First-principles data

amorphous In-Ga-Zn-O (In:Ga:Zn = 3:1:1), In atom (bonded to 6 O; 3.72 Å from the defect) at an O vacancy holding one H (charge +1; as H on metal; the missing O was bonded to 2 In, 1 Ga and 1 Zn; nearest metals Ga at 1.7 Å, In at 2.2 Å, In at 2.3 Å, Zn at 2.7 Å and Ga at 3.2 Å) by r2SCAN (remark: such values missed their lab check, which had only other elements; a learned potential made the glass; includes a lasting rearrangement of the glass) → indium-115 quadrupolar coupling C_Q 242 MHz, quadrupole asymmetry parameter η 0.18
HfZrO4 (Pc), N on O's site, on the O site with 2 Hf + 1 Zr neighbours at a mean 2.11 Å, net spin 1 μB at charge 0 and 0 μB at charge -1, in a metastable form at charge -1 by HISS + one-dimensional multiphonon theory with HSE06 coupling (remark: one charge is never the lowest (negative U); the host also self-traps holes; other routes probably dominate; such values missed their lab check badly, and real capture can be far faster) → hole capture cross-section σ_p at 300 K via direct multiphonon emission, defect charge q = -1 before capture 1.1e-18 cm²
a free-standing (101) film of 6 cation layers cut from anatase (I41/amd) TiO2, 2×1 cell, bare, doped with 2 In for Ti and 1 O vacancy per 39 Å² cell, dopants in the outermost cation layer by one-shot HSE06 on r²SCAN+rVV10 orbitals and geometries (remark: not checked against measurements; one-shot gaps come out too wide in this compound; the k-mesh can miss a band edge) → electron affinity of the surface near the dopants 3.64 eV, electron affinity χ on the far side of the film 4.24 eV, theoretical E_gap (counting any surface states) 4.15 eV
interstitial hydrogen near the interface between GeO2 and Ge(111), 2.9 Å into the Ge from interface 1, bonded to 1 Ge at charge +1, bonded to 1 Ge at charge -1 by HSE06 (remark: one site in one model) → total spin magnetic moment (q = 0) 1 μ_B, shortest bond distance from the H atom, to a neighbouring Ge, charge state 0 1.556 Å, IAO partial charge on H (charge state 0) -0.08 e, Hirshfeld spin on the main spin-bearing atom, Ge, q = 0 0.49 μ_B
rutile tin(IV) oxide, Mo_Sn, in its lowest form at each charge by DD-r²SCAN (remark: the supercell may bias an open shell's anisotropy; not checked against measurements) → algebraically smallest eigenvalue of P_ij, the elastic dipole tensor, in the 0 charge state (positive if the crystal expands) -2.5 eV, middle principal value of the elastic dipole tensor P_ij at q = 0 (positive = expands the crystal) -2.5 eV, maximum eigenvalue of the elastic dipole tensor P_ij for q = 0 (positive = expansive) -0.1 eV
α-cristobalite SiO2(101) with 4.9 single silanols per nm², reaction B-O-H* + SiCl4 → B-O-SiCl3* + HCl (next cycle's ligand exchange; following O-H* + BCl3 → O-BCl2* + HCl and then O-BCl2* + H2O → O-BCl(OH)* + HCl and then O-BCl(OH)* + H2O → O-B(OH)2* + HCl; the grafted B is bonded to one O of the surface), 1.63 nm² cell by RPBE//r²SCAN+rVV10 (remark: r2SCAN+rVV10 missed its lab check on barriers) → ΔE‡ relative to the adsorbed reactants 1.11 eV, E_TS relative to the separated reactants 1.40 eV, activation barrier for the reverse reaction, starting from the adsorbed products 1.30 eV, maximum rise in energy from any state to a later one on the full reaction and desorption profile 1.40 eV
Ge(110) surface with its remaining dangling bonds terminated by H, reaction GeH3SiH3(g) → GeH3* + SiH3* (dissociative adsorption) at two bonded surface atoms (bare Ge and bare Ge), 1.36 nm² cell by HSE06-D3(BJ)//r²SCAN+rVV10 with a ωB97M-V cluster correction (remark: not checked against measurements) → binding energy before reaction (negative if bound) -0.53 eV
aqueous Ge(OGeH3)2(OH)-OGeH3 + HF + H3O⁺ reaction (Ge–O cleavage, GeO2 cluster model), 3 further explicit waters, etchant at 1 mol/L, its parts already together, an alternative to the lowest path found, associative path by PBE0-D3(BJ)/SMD//B3LYP-D4 (remark: this method missed its lab check) → activation free energy at 25 °C (largest rise from the reactants or any earlier minimum) 40.9 kJ/mol
bare m-HfO2(-111) surface, C atom (bonded to H, C and 2 Co) of intact adsorbed dicobalt hexacarbonyl tert-butylacetylene, coverage 0.76 per nm² by PBEsol ΔSCF on r²SCAN+rVV10 geometries (remark: not checked against measurements; at best metastable, as a reacted form is lower) → core-level C 1s binding-energy shift (relative to C bonded to H, C and 2 Co in gaseous CCTBA) -1.35 eV
Mg migration along the Σ9 (221)[1-10] symmetrical tilt grain boundary in fcc Al by PBEsol (remark: the same calculation in r2SCAN missed its lab check; may depend on the cell's width) → migration barrier of the Mg_Al–V_Al complex in the [1-10] direction 0.60 eV
α-aluminum(III) oxide (R-3c), (Ca_Al–Ge_Al) defect complex, charge +1, spin 1/2, about C1 symmetry, nucleus: Al with 6 O at 1.80 to 2.18 Å, 2.18 Å from the atom with the most spin by r²SCAN on HSE06 geometries → ²⁷Al C_Q -6.75 MHz, N↑ − N↓ in the atom's Voronoi cell -0.005 electrons
argutite (germanium(IV) oxide), (As_Ge–H_i) defect complex, charge +1, spin 1/2, about C1 symmetry, nucleus: O with 2 Ge at 1.87 to 1.92 Å and 1 As at 1.95 Å, 1.95 Å from the atom with the most spin by HSE06 (remark: this charge is never the stable one) → l = 1 component of the spin population in the atom's PAW sphere 0.098 electrons
gas-phase formation of Al(C2H5)2Br and C2H6 from Al(C2H5)3 and HBr by protonolysis by r²SCAN-D4//ωB97X-D3(BJ) (remark: the same calculation in ωB97M-V missed its lab check on activation energies) → ΔH‡ (298 K, singlet path, vs. separated reactants) -26.4 kJ/mol
baddeleyite (zirconium(IV) oxide), Ta_Zr, charge 0, spin 1/2, about C1 symmetry, nucleus: Zr with 7 O at 2.05 to 2.28 Å, 3.44 Å from the atom with the most spin by r²SCAN on HSE06 geometries (remark: not checked against measurements) → ⁹¹Zr quadrupole coupling constant C_Q -22.6 MHz
nitrogen substituting for oxygen near the interface of amorphous Al2O3 on amorphous InGa3Zn2O8, 6.3 Å into the amorphous InGa3Zn2O8 from interface 1, at a site bonded to 1 Ga + 2 In + 1 Zn by HSE06 (remark: one site in one model) → total spin magnetic moment (q = +4) 1 μ_B, shortest bond distance from the N atom, to a neighbouring O, charge state +4 1.301 Å, IAO partial charge on N (charge state +4) 0.13 e, Hirshfeld spin on the main spin-bearing atom, N, q = +4 0.52 μ_B
intermediate minimum on the potential energy surface for the gas-phase ligand exchange TaBr5 + TiCl4 → TaBr4Cl + TiBrCl3, singlet, with both the old and the new bonds by ωB97X-D3(BJ) → titanium–bromine distance for the bond that the reaction forms 2.68 Å, Ti-Br MBO (bond formed on reaction) 0.51